Computed values

compound & symmetry & functional & remark & result \\
\hline
PdCa$_{2}$ & I4/mmm & SCAN & doubtful & density of states within about 0.2 eV of the Fermi level 0.556 states/eV per atom \\
AuNbTaHf & F$\bar{4}$3m & rSCAN & - & density of states within about 0.2 eV of the Fermi level 0.836 states/eV per atom; mean Fermi velocity 3.420 10⁵ m/s \\